Simulation summary

At the r2SCAN+rVV10//rev-vdW-DF2 level, NH2 adsorbed on Ir(211) precovered with 1.6 hfac per nm² (1.82 nm² cell, hfac: hexafluoroacetylacetonate) (remark: the same calculation in rev-vdW-DF2 missed its lab check on clean surfaces; the clean surface's cell may differ in width) shows a coverage-induced change in adsorption energy from the clean surface (positive if weaker) of -0.06 eV.
At the r2SCAN+rVV10//rev-vdW-DF2 level, SiH3SiH2 adsorbed on Ru(0001) precovered with 11.8 F per nm² (1.02 nm² cell) (remark: the same calculation in rev-vdW-DF2 missed its lab check on clean surfaces; an adsorbed state may be short-lived; an adsorbate has partly split) shows a coverage-induced change in adsorption energy from the clean surface (positive if weaker) of 3.67 eV.
At the RPBE//rev-vdW-DF2 level, NH3 adsorbed on Mo(110) precovered with 1.1 PhMe per nm² (1.75 nm² cell) (remark: the same calculation in rev-vdW-DF2 missed its lab check on clean surfaces; the clean surface's cell may differ in width) shows a coverage-induced change in adsorption energy from the clean surface (positive if weaker) of 0.21 eV.